Formula & Case & Method & Remark & Binding energy E$_b$ referenced to an isolated N atom, positive for a bound state, with the defect charge unchanged at +1 [eV] & Binding energy E$_b$ referenced to an isolated N atom, positive for a bound state, with the defect charge unchanged at 0 [eV] & Energy required to remove the N atom to a free atom, with the Fermi level at the CBM of amorphous HfO$_2$ [eV] \\
\hline
missing O atom with N added, near the boundary of amorphous HfO$_2$ on amorphous SiO$_2$ (model 2) & 0.3 Å into the amorphous HfO2 from interface 1 & HSE06 hybrid DFT & one site in one model; not checked against measurements & 5.14 & 5.44 & 8.50 \\